Simulation summary

Co2 Hf1 Si2 (I4/mmm) (-1% isotropic strain within the (110) plane) was studied in PET-OMat-S (machine-learned potential), where its cell volume per atom equals 13 Å^3/atom.